anatase TiO<sub>2</sub>:Ga,H (2 Ga replacing Ti, 2 interstitial H, 8-formula-unit cell), most favorable arrangement found, P21 symmetry, no external stress / r2SCAN+rVV10 (remark: not checked against measurements) / average Ti bond length 1.940 angstrom / minimum bond length around Ti 1.888 angstrom / ECoN(Ti) 5.8 / maximum Ti displacement from the ideal position 0.08 angstrom / average Ga bond length 1.974 angstrom / minimum bond length around Ga 1.922 angstrom
wurtzite AlN with Zn on 25% of the cation sites and Ta on 12.5% of the cation sites, stress-free, one quasi-random Al30Zn12Ta6N48 cell, uniform polarization reversal through the layered hexagonal structure / r²SCAN (remark: not checked against measurements) / polarization switching barrier 172.6 meV per formula unit / energy of the polarization-reversed state with respect to the starting state, for a fixed dopant arrangement -5.5 meV per formula unit / ½ΔP on switching, c-axis component 127.2 μC cm⁻²
gas-phase ion-pair formation e⁻ + GeMe2(OMe) → GeMe2⁺ + OCH3⁻ + e⁻ / r2SCAN-D4//ωB97X-D3(BJ) (remark: not checked against measurements) / thermochemical threshold at 0 K 9.02 eV
Al(CH<sub>3</sub>)<sub>3</sub>* → Al(CH<sub>3</sub>)<sub>2</sub>* + CH<sub>3</sub>* on the Al/Ni-terminated NiAl(110) surface with 12.8 preadsorbed Al atoms/nm², 0.94 nm² surface supercell / r2SCAN+rVV10//rev-vdW-DF2 (remark: the same calculation in rev-vdW-DF2 missed its lab check on clean surfaces' barriers; no saddle, as the path falls straight to the products; a reactant or product has no intact minimum) / apparent activation energy along the proposed path, relative to the reactant in the gas phase -1.12 eV
the gas-phase reaction BiEt3 + NH3 → BiEt2(NH2) + C2H6 / PBE0-D3(BJ) / magnitude of the imaginary frequency at the transition state 997 cm⁻¹ / breaking N-H bond length in the transition state 1.161 angstrom / breaking Bi-C bond length in the transition state 2.897 angstrom / d<sub>TS</sub>(C-H), forming bond 1.610 angstrom / d<sub>TS</sub>(Bi-N), forming bond 2.309 angstrom
gas-phase reaction TaCl2 → TaCl + Cl / PBE0-D3(BJ) (remark: a ground state's spin is unsure) / Ta-Cl bond length to the leaving ligand in the reactant 2.280 angstrom / total Mayer-Wiberg bond order to the leaving ligand 1.00 / relaxed bond force constant k<sub>relaxed</sub> for the bond that dissociates 260 N/m / total Bader charge of the departing ligand in the reactant complex -0.64 e / ΔE<sub>elec</sub> for dissociation into unrelaxed fragments 552 kJ mol⁻¹
gaseous SnMe4, name: tetramethyltin / ωB97M-V//ωB97X-D3(BJ) / E(cation, optimized) − E(cation, neutral geometry) -1.05 eV
sellaite (MgF<sub>2</sub>), tantalum replacing magnesium, chemical potentials referenced to the elemental phases / HSE (remark: a hybrid suits this metal reservoir poorly; not checked against measurements) / E<sub>form</sub> (E<sub>F</sub> at midgap) 3.84 eV / equilibrium charge state for a mid-gap Fermi level 2 e / defect formation energy at the valence band maximum (q = +3) -8.71 eV / defect formation energy at the valence band maximum (q = +2) -5.63 eV / defect formation energy at the valence band maximum (q = +1) -0.51 eV / defect formation energy at the valence band maximum (q = 0) 6.84 eV
elementary step HCO* + * → CO* + H* on Mo<sub>3</sub>Si(110) with Si termination / rev-vdW-DF2 (remark: this method missed its lab check; the saddle is mainly another motion than the bond's breaking) / transition-state energy relative to the adsorbed reactant 0.51 eV
oxygen vacancy in amorphous Ga–Zn–O (Ga:Zn = 1:2), realization no. 2 of the 156-atom cell / HSE06 (relaxed in HSE06) + transition-state theory with r2SCAN prefactors (remark: a learned potential made the glass; not checked against measurements; corrected for the glass's own relaxation) / log10 D (cm²/s) at 100 °C, E<sub>F</sub> at the CBM, with trapping in charge state 0 -27.1 / log10 D (cm²/s) at 200 °C, E<sub>F</sub> at the CBM, with trapping in charge state 0 -21.9 / log10 D (cm²/s) at 300 °C, E<sub>F</sub> at the CBM, with trapping in charge state 0 -18.5 / log10 D (cm²/s) at 400 °C, E<sub>F</sub> at the CBM, with trapping in charge state 0 -16.0
β-Ga2O3 (C2/m) with H on 1.67% of the O sites (9.5×10²⁰ cm⁻³), periodic array of neutral dopants, site beside 3 Ga (1 of them tetrahedral), at the undoped r2SCAN lattice, site symmetry m, no spin-orbit coupling / HSE06 on r2SCAN geometries (remark: not checked against measurements; another form is close in energy, and other methods may prefer it) / n/N<sub>D</sub> 1
the gas-phase reaction Bi(NEt2)3 + NH3 → Bi(NH2)(NEt2)2 + HNEt2 / ωB97M(2)//PBE0-D3(BJ) (remark: not checked against measurements; the barrier from the reactants' complex may be much higher) / one-step enthalpic barrier at 298 K, measured from the isolated reactants 59.3 kJ mol⁻¹
Al–amidinate cleavage in adsorbed [MeC(NMe)2]AlI yielding surface-bound AlI and MeC(NMe)2 fragments on Al/Ir-terminated IrAl(110), Me-amd: N,N'-dimethylacetamidinate / harmonic transition-state theory on optB88-vdW//rev-vdW-DF2 (remark: the same calculation in rev-vdW-DF2 missed its lab check on barriers; DFT didn't follow the whole path) / base-10 logarithm of the forward reaction rate constant in s⁻¹ at 200 °C 5.5 / base-10 logarithm of the forward reaction rate constant in s⁻¹ at 300 °C 6.5 / base-10 logarithm of the forward reaction rate constant in s⁻¹ at 400 °C 7.2 / log10 k<sub>b</sub> (s⁻¹ per site, unit coverages) at 300 °C 13.1
H<sub>2</sub> adsorbed on a (0001) ruthenium surface already carrying 1.3 ethylcyclopentadienyl ligands per square nanometer, 1.59 nm² surface supercell / optB88-vdW//rev-vdW-DF2 (remark: the same calculation in rev-vdW-DF2 missed its lab check on clean surfaces; an adsorbed state may be short-lived) / adsorption energy (negative values indicate binding) -0.41 eV
bare W(110), reaction Mo(PhEt)2 → C16H19Mo* + H* (by C-H scission; Mo(PhEt)2 = bis(ethylbenzene)molybdenum) at a full inhibitor layer of bis(dimethylamino)dimethylsilane (bound by SiMe2(NMe2)2 → SiC4H12N* + C2H6N*; 1.3 per nm²), less one molecule per cell,, 1.48 nm² cell, gas at 10 Pa / transition-state theory on r2SCAN+rVV10 (remark: not checked against measurements; a structure isn't fully relaxed; with estimated vibrations) / log10 of the reaction probability per surface collision at 250 °C 0.0
an isolated pair of neutral Na and Cs atoms, lowest electronic state found, relative to the separate atoms / scalar-relativistic MP2 (remark: not checked against measurements) / interatomic potential at 0.2 Å 10576.8 eV / interatomic potential at 0.25 Å 6523.9 eV / interatomic potential at 0.3 Å 4343.0 eV / interatomic potential at 0.4 Å 2144.9 eV / interatomic potential at 0.45 Å 1553.5 eV / interatomic potential at 0.5 Å 1154.9 eV
gas-phase dissociative ionization e⁻ + Ru(allyl)(cod) → Ru(allyl) + cod⁺ + 2 e⁻, cod: 1,5-cyclooctadiene / ωB97M-V//ωB97X-D3(BJ) (remark: not checked against measurements) / thermochemical threshold at 0 K 11.46 eV
rock salt GaN with Li on 2.08% of the cation sites and Zr on 4.17% of the cation sites, stress-free, one quasi-random Ga45Zr2LiN48 cell / r2SCAN+rVV10 / crystal volume per cation-sublattice site 18.98 Å³
YAl<sub>3</sub> (P6<sub>3</sub>/mmc, hexagonal), off-stoichiometric, +0.2 at.% Al / PBEsol + dilute-defect thermodynamics (remark: the same calculation in r2SCAN missed its lab check on diffusion in compounds) / effective activation energy of Al vacancy diffusion along the c axis at 300 °C (formation + migration) 2.83 eV / effective activation energy for diffusion along c via the Al antisite-vacancy pair at 300 °C (formation + migration) 3.47 eV / effective activation energy for diffusion along c via the Y antisite-vacancy pair at 300 °C (formation + migration) 6.54 eV / E<sub>a</sub>,eff for Al_i-mediated diffusion along [001] at 300 °C (formation + migration) 3.14 eV
a-InGaZnO<sub>4</sub> (cooling rate 270 K/ps), Zn atom (bonded to 4 O; 3.61 Å from the defect) at an O vacancy holding one H (charge -1; as H on metal; the missing O was bonded to 1 In, 1 Ga and 2 Zn; nearest metals Zn at 1.7 Å, Zn at 1.8 Å, Ga at 1.8 Å, In at 2.6 Å and Zn at 3.3 Å) / LAK on r2SCAN geometries (remark: such values missed their lab check; a learned potential made the glass; it may ionize in a larger cell; metals trap two of the electrons, and in HSE06 such forms are almost never as stable as charge +1) / ⁶⁷Zn quadrupolar coupling constant C_Q 19.5 MHz
β-Si<sub>3</sub>N<sub>4</sub> (0001) with surface densities of 6.0 nm⁻² for NH<sub>2</sub> and 6.0 nm⁻² for NH, Hf atom (in AlCl2H5HfN3; bonded to 3 N, and to 4 N of the surface) of the adsorbed product of the step Hf-N-H* + AlCl3 → Hf-N-AlCl2* + HCl (earlier: HfCl4 binds at N-H and loses Cl as HCl, then NH3 replaces the grafted group's Cl with NH2, releasing HCl (three times)), surface concentration Γ = 0.67 nm⁻² / r2SCAN on r2SCAN+rVV10 geometries (remark: the product may have lower forms) / ground-state partial charge on Hf from Bader analysis 2.47 e / Hf Bader charge (core-hole state, incl. hole charge) 2.50 e / Bader electrons gained by the adsorbate upon core-hole creation (overestimates the charge transfer) 0.45
otherwise H-terminated Si(111), reaction Br* + H* → HBr(g) (recombinative desorption) at two neighbouring top atoms (Ge-Br and Ge-H), surface cell area 1.15 nm² / r2SCAN+rVV10 (remark: this method missed its lab check on barriers) / forward reaction barrier, E<sub>a</sub>,fwd 2.40 eV / reverse barrier from the adsorbed products 0.02 eV / overall energy barrier including desorption (largest rise from any state to a later one) 2.67 eV
gaseous AlH2(NEtMe), name: (ethylmethylamido)dihydridoaluminium / ωB97M-V without VV10//ωB97X-D3(BJ) (remark: not checked against measurements) / rotationally averaged electronic polarisability in the static limit 11.5 Å³
bare Cu(111) surface, bis(ethylcyclopentadienyl)ruthenium adsorbed on a full inhibitor layer of 1-octanethiol (bound by OctSH → C8H17S* + ½ H2; 6.1 per nm²), 1.48 nm² surface unit cell / transition-state theory on optB88-vdW//r2SCAN+rVV10 (remark: not checked against measurements; with estimated vibrations) / lg(k<sub>des</sub>/s⁻¹), molecular desorption, T = 150 °C 11.7 / lg(k<sub>des</sub>/s⁻¹), molecular desorption, T = 250 °C 13.0
silicon (100)-(2×1) with a single hydrogen on each dimer atom, etch step (*Si)2(*SiH)SiH + NH3(g) → (*Si)(*SiH)SiH(NH2) + *SiH (NH3 breaking the Si-Si back bond), surface unit cell of 1.18 nm² / ωB97M-V//r2SCAN+rVV10 (remark: not checked against measurements) / energy of adsorption before the reaction step (negative if bound) -0.31 eV / energy change from the separated reactants to the product 0.22 eV
F⁻ attack on a SiF<sub>3</sub>-OSi(OSiH<sub>3</sub>)<sub>3</sub> cluster representing SiO<sub>2</sub> with Si–O bond rupture in aqueous medium, extra explicit waters: 3, etchant: 1 M, mechanism: associative / LC-ωPBE-D3(BJ)/SMD//B3LYP-D4 (remark: this method missed its lab check; no saddle was found, so a constrained structure stands in for it) / first transition-state free energy referenced to the reactants at infinite separation (silicon–fluorine bond formation, 25 °C) 34.3 kJ mol⁻¹
gas-phase dissociative electron attachment e⁻ + WO2(NMe2)2 → WO(NMe2)2⁻ + O / PBE0-D3(BJ)//ωB97X-D3(BJ) (remark: not checked against measurements) / thermochemical threshold at 0 K 6.84 eV
Er-substituted rutile TiO<sub>2</sub> (16-f.u. supercell, 2 Er_Ti, 1 oxygen vacancy), most favorable arrangement found, P1 symmetry, no external stress / r2SCAN+rVV10 (remark: not checked against measurements; the rutile cell can't hold a distortion that may lower it) / ECoN(Er) 6 / maximum Er displacement from the ideal position 0.27 angstrom / maximum O displacement from the ideal position 0.37 angstrom
thermal ALD of TiAl on Al-terminated γ-TiAl(110) from Ti(N(CH3)2)2Cl2, then AlH3(N(CH3)3), doses: 10 Pa for 2 s then 100 Pa for 10 s, with 5 s purges / a mean-field microkinetic model on rev-vdW-DF2 (worse than guessing on published processes) (remark: this model missed its lab check; growth from the precursor alone may be false; the model has no sink for the precursor's carbon, so any that stays limits growth; some by-products' volatility is assumed; saturation is unsure, as dense layers rebuild the surface; no growth of TiAl, with solid TiN favoured; that may be false, as this functional puts deposition too far uphill; the co-reactant alone keeps depositing its own metal; not yet steady; a gap in growth may be false, as a full layer can jam in the model) / net GPC (Al, 300 °C) 0.025 atoms/nm² / net GPC (Ti, 300 °C) 0.015 atoms/nm²
hydroxylated monoclinic HfO2(001), with 7.6 bridging OH per nm², reaction O-H* + Sn(NMe2)4 → O-Sn(NMe2)3* + HNMe2 (first ligand exchange), 1.06 nm² cell / RPBE//r2SCAN+rVV10 (remark: r2SCAN+rVV10 missed its lab check on barriers; a barrierless path may exist; crowded by its periodic images) / activation energy from the adsorbed state 0.04 eV / E<sub>TS</sub> relative to separated reactants 1.23 eV / reverse barrier from the adsorbed products 0.23 eV
AlTiN<sub>2</sub> (I4<sub>1</sub>/amd, tetragonal) / r²SCAN / enthalpy of formation -1.56 eV atom⁻¹
one Mg atom on free-standing monolayer 1T-HfSe2 with one Se vacancy in the upper face, at the transition state for passing through / r2SCAN+rVV10 / h above the central plane of the sheet 0.16 angstrom / Bader effective charge of Mg, positive for electron loss 1.62 e / nearest-neighbor Mg–Se distance 2.44 angstrom / nearest-neighbor Mg–Hf distance 3.00 angstrom / E<sub>def</sub> of the sheet 3.25 eV